Task: estimate the r²SCAN on r²SCAN+rVV10 geometries result for a Cl atom (in Cl3W; bonded to W, and to W of the surface) of reacted WCl5 (split into Cl3W (on W) and 2 × Cl (on W)) on bare W(110) (coverage 0.88 per nm²) (remark: other products may be lower).
Answer: atoms-in-molecules (AIM) charge on Cl in the ground state -0.56 e, Bader charge of Cl with the core hole (hole charge included) -0.05 e and increase in the adsorbate's Bader electron population with the core hole (an overestimate of the charge transfer) 0.73

Q: What does transition-state theory on rev-vdW-DF2//r²SCAN+rVV10 give for the reaction O-H* + AlMe3 → O-AlMe2* + CH4 (AlMe3 = trimethylaluminium) on a-SiO2 slab with 4.1 surface OH per nm² (surface cell area 1.45 nm², p = 10 Pa) (remark: this method missed its lab check on sticking probabilities; one patch of a glass that a learned potential made; the slab has a lower form)?
A: The Arrhenius activation energy of the reaction from the adsorbed state at 250 °C is 0.07 eV, the log10 k_fwd (k_fwd in s⁻¹, adsorbed reactant) at 250 °C is 12.2, the log10 of the backward rate constant (s⁻¹) at 250 °C is -5.1 and the log10 of the reactive sticking probability at 250 °C is 0.0.

Q: What does LC-ωPBE-D3(BJ)/SMD//B3LYP-D4 with no outer waters give for the aqueous conversion of [Y(NH2OH)(H2O)7]³⁺ (square antiprismatic, singlet, ligand bound by 1 O on N, protonated at amine N) to [Y(NH2OH)(H2O)8]³⁺ (tricapped trigonal prismatic, singlet, ligand bound by 1 O on N, protonated at amine N) (balanced by liquid water; ligand, in any protonation state: hydroxylamine) (remark: not checked against measurements)?
A: The change in standard Gibbs free energy at 25 °C is 17.2 kJ/mol.

Q: What does PBE0-D3(BJ)//ωB97X-D3(BJ) give for the gas-phase reaction Mo(cyclo[CH2CHCHCHCHCHCH])(CO)2 + SiF(OH)(OSiH3)2 → MoH(cyclo[CH2CHCHCHCHCHCH])(OSiF(OSiH3)2)(CO)2 (second reactant: a molecular model of a silanol beside a fluoride; surface modeled: silica) (remark: not checked against measurements)?
A: The ΔH‡(298 K) relative to separated reactants on the singlet surface is -20.4 kJ/mol.

Q: What does r²SCAN+rVV10 give for AlN (wurtzite), Sr content 25% and Ti content 25% of cation sites (fully relaxed, single Al24Sr12Ti12N48 SQS) (remark: this method missed its lab check)?
A: The electromechanical coupling coefficient k_t² is 8.1 %.

Q: What does transition-state theory on optB88-vdW//r²SCAN+rVV10 give for Mo(C6H6)2 adsorbed on a full inhibitor layer of acetic acid (bound by AcOH → C2H3O2* + ½ H2; 5.6 per nm²), less one molecule per cell, on clean TiN(100) (1.78 nm² surface unit cell) (remark: not checked against measurements; a structure isn't fully relaxed; with estimated vibrations)?
A: The kB T² d ln k_des/dT for molecular desorption at 250 °C is 1.09 eV, the log10 of the molecular desorption rate constant in s⁻¹ at 150 °C is 3.4, the log10 of the molecular desorption rate constant in s⁻¹ at 250 °C is 6.0 and the log10 of the molecular desorption rate constant in s⁻¹ at 350 °C is 7.6.

Task: estimate the r²SCAN+rVV10 result for one CO molecule in amorphous hydrogenated silicon carbonitride (a-SiCN:H) containing 39 at.% hydrogen (Si36N22C28H54 model) (one amorphous cell, at the diffusion path's bottleneck, nearest atom 2.1 Å from its center in the gas-free matrix, minimum penetrant–matrix distance O–H 2.32 Å) (remark: the glass is a bond-switching model; for the intact gas, which may also react with the glass).
Answer: distance covered in the barrier-crossing hop 7.1 Å, maximum displacement of any glass atom between the initial and final states of the hop 0.1 Å, activation energy for that single hop out of the shallower well (coarser computational settings) 0.32 eV and Em of that single hop from its lower-energy site (coarser settings) 0.34 eV

Task: estimate the optB88-vdW//r²SCAN+rVV10 result for the reaction Ru(tmm)(CO)3 → Ru(tmm)(CO)2* + CO* (Ru(tmm)(CO)3 = tricarbonyl(trimethylenemethane)ruthenium) at a full inhibitor layer of pivalic acid (bound by tBuCOOH → C5H9O2* + ½ H2; 3.8 per nm²), less one molecule per cell, on bare Ru(0001) (1.57 nm² cell) (remark: not checked against measurements; the inhibitors move aside, over an unknown barrier; the top may be a constrained point on the way into the layer).
Answer: transition-state energy relative to the separated reactants -0.03 eV and transition-state destabilization by the inhibitor (positive if raised), inhibited minus uninhibited surface at their respective best sites 3.12 eV

Task: estimate the r²SCAN+rVV10 result for MoCl5 adsorbed on a full inhibitor layer of (dimethylamino)trimethylsilane (bound by SiMe3(NMe2) → SiC5H14N* + ½ H2; 1.8 per nm²) on bare (111) face of platinum (1.67 nm² surface unit cell) (remark: not checked against measurements; the inhibitors move aside, over an unknown barrier).
Answer: adsorption energy of the intact molecule, negative when bound -2.14 eV

Task: estimate the HSE06 on r²SCAN geometries result for an extra Zn atom in amorphous SiOₓ with x = 1.75 (Fermi level at mid-gap) (remark: not checked against measurements; the glass is a bond-switching model; no lower charge was tried).
Answer: lowest-energy charge state 0.00 e

Task: estimate the LDA on r²SCAN+rVV10 geometries result for a free-standing (001) film of 6 cation layers cut from tetragonal (P42/nmc) ZrO2 (indexed on a 3.6 × 3.6 × 5.2 Å cell, bare) (remark: not checked against measurements).
Answer: surface energy γ (mean of both faces) 1.66 J/m2, E − E(bulk monoclinic P21/c) 502.1 meV per cation, ΔE_bulk of the parent phase relative to the m-phase (P21/c) 54.7 meV per cation and magnitude of the vacuum-level step across the film 0.00 eV

Task: estimate the LAK result for LaAu2Si2 (lanthanum gold silicide) (space group I4/mmm) (r²SCAN geometry).
Answer: average Fermi velocity 8.63 ×10⁵ m/s

Task: estimate the DD-PBE0 on r²SCAN+rVV10 geometries result for anatase (TiO2)_8 containing 4 substitutional Te at Ti positions (single stress-free SQS cell, P1) (remark: not checked against measurements; the anatase cell is partly reconstructed; functionals give different forms of the anatase cell).
Answer: computed bandgap 3.92 eV

Q: What does optB88-vdW//rev-vdW-DF2 give for the CH3N* → CH2N* + H* step on the Si-terminated RhSi(011) slab (MnP prototype, axes b < a < c) (remark: not checked against measurements)?
A: The reaction energy relative to isolated adsorbed species, without coadsorbate interactions is -0.18 eV.

Q: What does rev-vdW-DF2 give for CH3I* on the Mo/N-terminated β-Mo2N(001) surface (remark: this method missed its lab check)?
A: The E_ads (negative if bound) is -1.15 eV and the formation energy taking CH4(g), HI(g) and H2(g) as reference states is -0.49 eV.

Task: estimate the rev-vdW-DF2 result for the band of the antisymmetric C-H stretch of CH3 bonded to N (2 modes per cell) at the reacting site after the step N-H* + SiMe3(NMe2) → N-SiMe2(NMe2)* + CH4 on β-Si3N4(0001) (NH2: 6.0 nm⁻², NH: 6.0 nm⁻²) (1.5 nm² supercell) (remark: such values missed their lab check in r2SCAN+rVV10; the product may have lower forms).
Answer: intensity-weighted average harmonic wavenumber 3019 1/cm

Q: What does r²SCAN+rVV10//rev-vdW-DF2 give for the reaction SiCl3N(CH3)2* → SiCl2N(CH3)2* + Cl* on Ru/Si-terminated CsCl-type RuSi(110) (remark: the same calculation in rev-vdW-DF2 missed its lab check)?
A: The transition-state energy relative to the adsorbed reactant is 0.98 eV and the energy of the activated complex relative to the reactant in the gas phase is 0.08 eV.

Task: estimate the r²SCAN on r²SCAN+rVV10 geometries result for the reaction P-O + H2O → P-OH + H-O of one molecule with one P-O bond in BPSG (Si28B6P4O75 model, Si:B:P = 14:3:2) (at one P–O–Si linkage of 122° chosen for a low-energy product, scissile bond 1.58 Å, 4 O around the attacked P, 1 P and 1 Si around the leaving O) (remark: barely checked against measurements; the glass is a bond-switching model; other bonds change too; probably about 0.2 eV too low, to judge by coupled cluster on molecules).
Answer: ΔE‡ (relative to the separated gas molecule and glass) 1.40 eV and energy barrier relative to the most stable pre-reaction complex at the bond 1.82 eV

Task: estimate the CCSD(T)//ωB97X-D3(BJ) result for gaseous MeCHO (name: acetaldehyde).
Answer: vertical ionization potential 10.30 eV and IE_ad 10.20 eV

Q: What does HSE06+rVV10 on r²SCAN+rVV10 geometries give for isolated Mo atom on defective free-standing ML 1T-PtS2 (one V_S, upper S sublayer) (remark: the same calculation in r2SCAN+rVV10 missed its lab check)?
A: The penetration transition-state energy vs. free atom is -1.71 eV and the energy relative to an adatom on the pristine sheet at the transition state for passing through is -0.24 eV.

Q: What does RPBE on rescaled r²SCAN geometries give for a free-standing 0.67 nm thick (110) film of Rh (space group Fm-3m) (5 atomic layers, with 9.8 F atoms/nm² adsorbed in an ordered layer on the top face, 300 K, current along [1-10]) (remark: not checked against measurements; functionals differ widely on its moments)?
A: The conductance per unit width in the ballistic limit (Fermi energy shifted by -0.2 eV) is 11.4 G₀/nm, the conductance per unit width in the ballistic limit (Fermi energy shifted by -0.1 eV) is 12.3 G₀/nm, the conductance per unit width in the ballistic limit (Fermi energy shifted by +0.1 eV) is 13.2 G₀/nm and the conductance per unit width in the ballistic limit (Fermi energy shifted by +0.2 eV) is 12.7 G₀/nm.

Q: What does ωB97X-D3(BJ) give for gaseous MoO(OSiH2OSiH2OSiH2OSiH2F)F3?
A: The dipole moment is 1.97 D.

Task: estimate the r2SCAN result for Ti adatom on fcc Al(111), one per surface cell (periodic surface cell of 111 Å²) (remark: not checked against measurements).
Answer: k∥-conserving fraction of electron reflection 0.62 and electron interband reflection coefficient 0.05

Q: What does transition-state theory on HSE06-D3(BJ)//r²SCAN+rVV10 give for the reaction [C5H7O2]* + Ru(tmm)(CO)3 → [C5H7O2]Ru(tmm)(CO)2* + CO (Ru(tmm)(CO)3 = tricarbonyl(trimethylenemethane)ruthenium) at a full inhibitor layer of acetylacetone (enol) (bound by Hacac + OH* → C5H7O2* + H2O; 3.3 per nm²), less one molecule per cell, on a-HfO2 slab with 6.7 surface OH per nm² (surface cell area 1.19 nm², p = 10 Pa) (remark: not checked against measurements; an unconfirmed saddle; one patch of a glass that a learned potential made; with estimated vibrations)?
A: The common logarithm of the net per-site reaction rate in s⁻¹ at 150 °C, competition from other reactions ignored is -21.3, the common logarithm of the net per-site reaction rate in s⁻¹ at 250 °C, competition from other reactions ignored is -17.3 and the common logarithm of the net per-site reaction rate in s⁻¹ at 350 °C, competition from other reactions ignored is -14.6.

Task: estimate the optB88-vdW//rev-vdW-DF2 result for the reaction Ir(EtCp)(cod)* → Ir(cyclo[CCH2CH2CHCHCH2CH2CH])(EtCp)* + H* on Ir(111) precovered with 0.6 (EtCp) per nm² (1.61 nm² cell, cod: 1,5-cyclooctadiene) (remark: the same calculation in rev-vdW-DF2 missed its lab check on clean surfaces' barriers).
Answer: transition-state energy relative to the adsorbed reactant 0.66 eV

Q: What does ωB97X-D3(BJ) give for gaseous Mo(NMe2)3 (name: tris(dimethylamido)molybdenum)?
A: The Hirshfeld charge on Mo is 0.59 e, the Hirshfeld charge on each NMe2 ligand is -0.20 e, the Hirshfeld spin population on the Mo atom is 2.68 and the Hirshfeld (stockholder) spin population of each dimethylamido moiety is 0.11.

Q: What does transition-state theory on r²SCAN+rVV10 give for one He atom in amorphous TiO2 (at one cell's bottleneck, in a ring of 5 Ti and 5 O atoms, centred 1.73 Å from the nearest atom of the undisturbed glass, closest contact He to O 2.04 Å) (remark: not checked against measurements; a learned potential made the glass; uncertain by an order of magnitude or more; a real film may be far more permeable)?
A: The base-10 logarithm of the gas permeability of that cell in mol/(m·s·Pa) at 25 °C in the dilute limit is -35.1, the base-10 logarithm of the gas permeability of that cell in mol/(m·s·Pa) at 200 °C in the dilute limit is -27.0 and the base-10 logarithm of the gas permeability of that cell in mol/(m·s·Pa) at 400 °C in the dilute limit is -22.9.

Q: What does PBEsol give for randomly located copper vacancy defects (V_Cu) in Cu-Al compound CuAl (space group C2/m) (12% of Cu sites, equivalent to 6.0 per 100 total lattice sites)?
A: The electronic density of states at the Fermi energy, N(EF) is 0.22 states/(eV atom).

Q: What does r²SCAN+rVV10 give for polar orthorhombic (Pca21) ZrO2 with Ce on 12.5% of the cation sites, with the dopants filling adjacent cation planes in turn, normal to the polar phase's c axis (stress-free, Zr28Ce4O64 cell, uniform polarization reversal through the tetragonal structure)?
A: The V‡ per cation site is 34.82 Å3 and the computed bandgap (at the transition state) is 2.42 eV.

Task: estimate the scalar-relativistic r²SCAN result for an isolated pair of neutral Ru and Lu atoms (lowest electronic state found).
Answer: splitting between the two lowest-energy electron configurations found (R = 0.35 Å) 0.38 eV, splitting between the two lowest-energy electron configurations found (R = 0.4 Å) 0.81 eV, splitting between the two lowest-energy electron configurations found (R = 0.45 Å) 0.25 eV, splitting between the two lowest-energy electron configurations found (R = 0.5 Å) 0.15 eV, splitting between the two lowest-energy electron configurations found (R = 0.6 Å) 0.02 eV and splitting between the two lowest-energy electron configurations found (R = 0.7 Å) 0.20 eV

Task: estimate the PBEsol result for Ge:ZrO2, tetragonal P42/nmc, 6.25% cation-site substitution with 3.12% O-site vacancies that are not charge-compensated (fully relaxed, single Zr30Ge2O62 SQS) (remark: the same calculation in r2SCAN+rVV10 missed its lab check).
Answer: mean static dielectric constant at fixed strain 41.9, lowest principal static dielectric constant at constant strain 21.5, ε2^S (static, ε1^S ≤ ε2^S ≤ ε3^S, principal values) 49.0 and highest principal static relative permittivity at constant strain 55.2

Task: estimate the HSE06 on r²SCAN geometries result for an O atom (bonded to 2 In, 1 Ga and 1 Zn at 1.90 to 2.35 Å) in InGaZnO4 in a low-density amorphous state at 5.24 g/cm³ (defect-free, melt-quenched sample 7) (remark: such values missed their lab check; a learned potential made the glass).
Answer: C_Q (e²qQ/h) of ¹⁷O 5.17 MHz